formula	symmetry	case	method	result
CoPdAu2Sn4	C2/m, No. 12	ε_biax = -0.8% in the (100) plane	r2SCAN meta-GGA	maximum first-shell bond length around gold 2.913 angstrom; strain perpendicular to the (100) plane 0.642 %
LaAuZn2Si	Imm2	+2.4% uniaxial strain along [100]	r2SCAN meta-GGA	maximum first-shell bond length around gold 2.625 angstrom; average transverse strain -0.675 %
Pt2Ag5Au5	Pmmm, No. 47	+1% axial strain in the [010] direction	r2SCAN meta-GGA	maximum first-shell bond length around gold 2.937 angstrom; average transverse strain -0.397 %